Task: estimate the DD-PBE0 on HSE06 geometries result for Al on Zr's site next to W on Hf's site in HfZrO4 in Pc (polar orthorhombic phase, Hf and Zr in alternate (001) planes, charge -3, spin 1, about C1 symmetry, nucleus: Zr with 7 O at 2.06 to 2.45 Å and 1 W at 2.77 Å, 2.77 Å from the atom with the most spin) (remark: not checked against measurements).
Answer: quadrupolar coupling constant of ⁹¹Zr 32.2 MHz

Q: What does r²SCAN on HSE06 geometries give for a complex of the fluorine interstitial and niobium replacing zirconium in monoclinic ZrO2 in #14 (charge +1, spin 1/2, about C1 symmetry, nucleus: Zr with 7 O at 2.05 to 2.28 Å, 3.03 Å from the atom with the most spin) (remark: a lower, rearranged state exists)?
A: The quadrupolar coupling constant of ⁹¹Zr is -21.5 MHz and the atomic spin population (Voronoi partitioning) is -0.006 electrons.